Calculated properties

Within r²SCAN+U, NpPuO6Br2 (space group C2/m) is found to have a spin polarization of the current of -19 %.